Calculated properties

| Formula | Space group | System | Theory | Remark | Surface energy [J/m2] |
|---|---|---|---|---|---|
| AgAu8Zn6 | R-3 | (0001) slab, 10.6 Å film | PBEsol | - | 0.84 |
| Al3Pt2Rh | P4/mmm | (110) slab, 8.2 Å film | optB88-vdW | doubtful: it includes the strain energy of another functional's geometry | 1.45 |